Calculations on orthorhombic ordered Cd0.5Hg0.5S0.25Se0.5Te0.25 in Amm2 with PET-OMat-S (machine-learned potential) yield a shear modulus (VRH average) of 13.74 GPa, a Young's modulus (Voigt–Reuss–Hill average) of 37.09 GPa, a ν (Hill average) of 0.349, an aggregate compressional wave velocity V_P of 3.062 km/s, a transverse sound velocity v_t of the polycrystalline aggregate of 1.473 km/s and an elastic Debye temperature θ_D of 157.1 K.

With DFT-r2SCAN, we obtain for trigonal ordered Mg0.5Cd0.5Se in P-3m1 a shear modulus (VRH average) of 22.97 GPa, a Young's modulus (Voigt–Reuss–Hill average) of 61.87 GPa, a stiffness matrix element C11 of 104.6 GPa, a stiffness matrix element C12 of 52.38 GPa and a stiffness matrix element C13 of 39.18 GPa.

With SevenNet-0 (machine-learned potential), we obtain for monoclinic ordered Al2.5Ga0.5P0.5Sb1.5Bi in Cm a shear modulus (VRH average) of 16.44 GPa, a Young's modulus (Voigt–Reuss–Hill average) of 44.10 GPa, a ν (Hill average) of 0.341, an aggregate compressional wave velocity V_P of 3.771 km/s, a transverse sound velocity v_t of the polycrystalline aggregate of 1.851 km/s and an elastic Debye temperature θ_D of 200.6 K.

Calculations on tetragonal F8 Sr1 Y2 in P4/mmm with vdW-DF-C09 yield a shear modulus (VRH average) of 37.66 GPa, a Young's modulus (Voigt–Reuss–Hill average) of 96.02 GPa, a stiffness matrix element C11 of 159.2 GPa, a stiffness matrix element C12 of 49.76 GPa and a stiffness matrix element C13 of 34.01 GPa.

Experiment gives CuBr (F-43m) a C11 of 43.5 GPa, a C12 of 34.9 GPa and a C44 of 14.7 GPa. With GFN1-xTB (tight binding), we obtain for gamma-copper(I) bromide in F-43m a shear modulus (VRH average) of 11.72 GPa, a Young's modulus (Voigt–Reuss–Hill average) of 32.65 GPa, a stiffness matrix element C11 of 60.12 GPa, a stiffness matrix element C12 of 46.54 GPa and a stiffness matrix element C44 of 16.89 GPa.

Calculations on monoclinic Ga6 Mg1 Zr1 in C2/m (C2/m atomic arrangement) with PET-OMAD-S (machine-learned potential) yield a shear modulus (VRH average) of 27.96 GPa, a Young's modulus (Voigt–Reuss–Hill average) of 75.00 GPa, a max. Γ phonon freq. (computed cell) of 254.1 1/cm, a ΔE relative to the P4/mmm configuration of -3.106 meV per atom, a ν (Hill average) of 0.341 and an aggregate compressional wave velocity V_P of 4.204 km/s.

Calculations on rhombohedral ordered Ga0.375Al0.625P0.125As0.875 in R3m with MACE-MPA-0 (machine-learned potential) yield a shear modulus (VRH average) of 36.23 GPa, a Young's modulus (Voigt–Reuss–Hill average) of 94.33 GPa, a stiffness matrix element C11 of 137.4 GPa, a stiffness matrix element C12 of 56.08 GPa, a stiffness matrix element C13 of 45.95 GPa and a stiffness matrix element C33 of 143.0 GPa.

With DFT-r2SCAN, we obtain for trigonal Al2 Ga2 N1 P3 in P3m1 a shear modulus (VRH average) of 54.96 GPa, a Young's modulus (Voigt–Reuss–Hill average) of 139.8 GPa, a stiffness matrix element C11 of 172.7 GPa, a stiffness matrix element C12 of 70.85 GPa and a stiffness matrix element C13 of 51.77 GPa.